First-principles data

Q: What does harmonic transition-state theory on rev-vdW-DF2 give for the reaction Ti(C6H6)* → Ti(cyclo[CCHCHCHCHCH])* + H* on Al-terminated Al3Ti(110) (remark: this method missed its lab check on barriers)?
A: The log10 of the forward rate constant in s⁻¹ at 200 °C is -4.6, the log10 of the forward rate constant in s⁻¹ at 300 °C is -1.6, the log10 of the forward rate constant in s⁻¹ at 400 °C is 0.5 and the log₁₀(k_−1/s⁻¹), reverse step, per site with θ = 1 for each reacting adsorbate, T = 300 °C is 4.5.